We ran r²SCAN+rVV10 on C12H6N2S3 in P-1 and found that its hole effective mass at 2° from [01−1] is 2.1 m_e, its hole eff. mass (a direction) is 3.6 m_e and its hole effective mass at 17° from [111] is 15 m_e.